Crystal & Space group & System & Method & Remark & Result & expt. \\
\hline
Ba3SSe2 & C2/c & - & HSE & - & calculated largest gap near EF 2.883 eV; calculated gap between the highest occupied and lowest unoccupied levels 2.883 eV & - \\
Nb5Ga3(1 0 1) surface & #140 & 6.8 Å film & r2SCAN+SOC & doubtful: it includes the strain energy of another functional's geometry & surface energy γ 2.3 J/m² & - \\
CaAg2In & - & (10-10) thin film, about 8 Å thick (on the ordered crystal's own axes) & r²SCAN & - & density of electronic states g(E) within roughly 0.2 eV on either side of the Fermi level 0.562 states/eV per atom & - \\
eta-UO3(1 0 0) surface & - & 10.4 Å film & HSE & - & calculated Eg 3.7 eV & bulk UO3 (phase not stated): band gap 2.3 eV \\
Zr3AgZn2 & #123 & neutral Zr vacancy (V(Zr)) (8-fold site), 24-atom cell, from the pure elements & HSE & doubtful: it includes the strain energy of another functional's geometry & E_f 1.9 eV & - \\
Zr4Co5RhNi6 & #69 & - & GGA-PBEsol & - & mean atomic volume 13 Å3/atom & - \\
A15 Nb3Ge & Pm-3n & - & r²SCAN & - & cell length a 5.144 angstrom & a = 5.195 Å (A15, neutron irradiated to 6.5e19 n/cm2, mostly amorphized, X-ray diffraction) \\
MgCrGaS4 & #74 & - & evGW0@r2SCAN & - & calculated largest gap near EF 1.993 eV; calculated gap between the highest occupied and lowest unoccupied levels 1.993 eV & - \\
Y2HfZrN4 & #10 & neutral Hf vacancy (V(Hf)), 64-atom cell & r²SCAN & doubtful & density of electronic states g(E) within roughly 0.4 eV on either side of the Fermi level 0.161 states/eV per atom & - \\
Na & #229 & substitutional Ti impurity (Ti(Na)), 1 in 32 & GGA-PBEsol & - & cell length a 4.132 angstrom; average distance from the impurity site to the 8 nearest atoms 3.434 angstrom; per-atom volume change ΔV/V0 -2.854 % & - \\
Mo & Im-3m & - & GGA-PBEsol & - & density of electronic states g(E) within roughly 0.4 eV on either side of the Fermi level 0.680 states/eV per atom; Hill shear modulus 123.5 GPa; polycrystalline Young's modulus (Hill) 323.0 GPa; single-crystal elastic constant C11 490.0 GPa; single-crystal elastic constant C12 174.9 GPa; single-crystal elastic constant C44 104.9 GPa & shear modulus 125.6 GPa, Young's modulus 320 GPa (bcc), C11 460 GPa (single crystal, 293 K, ultrasonic), C12 176 GPa (bcc), C44 109 GPa (bcc, single crystal) \\
HfZrCoSi2 & #119 & - & GGA-PBEsol & doubtful: it relaxed to a cell whose proportions differ from the given one's by over 8% & net magnetization 0.2 μB/atom & - \\
IrSbS(0 1 0) surface & #29 & 18.1 Å film & HSE & - & ionization energy 5.2 eV & - \\
Co2Al2Si & P-3m1 & Pb substituting for Al, 1 in 12 & r²SCAN & - & energy of substitution 2.1 eV & - \\
chalcopyrite CuBSe2 & - & Pd substitutional on Cu (Pd(Cu)), 6.25% Pd & r²SCAN & - & net spin magnetic moment per cell 1 μB; maximum spin magnetic moment on a single atom 0.419 μB & - \\
Zr4WZn3 & P4/mmm & (110) surface, 4.7 Å film & r2SCAN+SOC & - & work function 4.0 eV & - \\
LiFeSn2O6(0 0 1) surface & #15 & 5.5 Å film & LDA+U & not the ground state; doubtful: it includes the strain energy of another functional's geometry & surface energy γ 1.3 J/m² & - \\
CaRhAsF(1 0 0) surface & #129 & 10.0 Å film & r²SCAN & - & work function 3.7 eV & - \\
Y2Zr2BiSb & #63 & - & DFT-LDA & - & calculated Eg 0.0 eV & - \\
Sr4Zn & #139 & - & r²SCAN & - & mean atomic volume 45 Å3/atom & - \\
ZrPtPd2 & Cmcm & - & SOGGA & - & density of electronic states g(E) within roughly 0.2 eV on either side of the Fermi level 0.276 states/eV per atom & - \\
TaO2 & #88 & - & r²SCAN & - & formation energy per atom -2.9 eV/atom & - \\
In4SbTe3 & #139 & - & SOGGA & - & density of electronic states g(E) within roughly 0.2 eV on either side of the Fermi level 0.356 states/eV per atom & - \\
VSn2S6 & R-3 & - & optB86b-vdW & - & density of electronic states g(E) within roughly 0.2 eV on either side of the Fermi level 0.406 states/eV per atom & - \\
Mg5Pt20Zn14Sn & I4/m & - & optB88-vdW & doubtful & density of electronic states g(E) within roughly 0.4 eV on either side of the Fermi level 0.231 states/eV per atom & - \\
MnRu3 & #59 & - & GGA-PBEsol & - & mean atomic volume 13 Å3/atom & - \\
Pd7InGe2 & #69 & - & r2SCAN+SOC & - & density of electronic states g(E) within roughly 0.4 eV on either side of the Fermi level 0.294 states/eV per atom & - \\
In4N2PSb & #38 & Te substitutional on Sb (Te(Sb)), 1 in 4 & PET-OMat-S (machine-learned potential) & - & energy of substitution -0.6 eV & - \\
Zr8NO3 & #12 & neutral C at an interstitial site (C(i)), 36-atom cell & HSE & - & density of electronic states g(E) within roughly 0.4 eV on either side of the Fermi level 0.286 states/eV per atom & - \\
Sc7CBr12 & #146 & S substitutional on Br (S(Br)) (site 3 of 4), 1 in 24 & rev-vdW-DF2 & - & density of electronic states g(E) within roughly 0.4 eV on either side of the Fermi level 0.431 states/eV per atom & - \\
Pd7Cu4Ga & #164 & Ag substitutional on Pd (Ag(Pd)) (next to 6 Cu and 8 Pd), 1 in 21 & r²SCAN & - & energy of substitution 0.0 eV & - \\
NbIrCo4 & F-43m & neutral Co vacancy, 24-atom cell, from the pure elements & r2SCAN+rVV10 & doubtful: it includes the strain energy of another functional's geometry & E_f 1.5 eV & - \\